Task: estimate the HSE06+D3 result for rhombohedral S6 Sn1 Ti1 Zr1 (#146) ((0001) plane strained biaxially by -1%).
Answer: calculated band gap 1.3 eV

Task: estimate the DFT-LDA result for Cr4PtPd2Ni3 (P4mm) (remark: not the ground state; doubtful).
Answer: largest spin moment on one atom 0.001 μB

Q: What does DFT (r2SCAN) give for tetragonal Mo5 Ta2 Ti1 (#139)?
A: The density of states within about 0.2 eV of the Fermi level is 0.767 states/eV per atom.

Task: estimate the DFT (r2SCAN) result for rhombohedral Fe1 Ni2 O6 Rh1 (#146) (R3 ordering, 100% unlike pairs).
Answer: lattice constant a 4.988 Å, lattice constant c 13.56 Å, density 6.346 g/cm³ and mean distance to the nearest neighbour 1.947 Å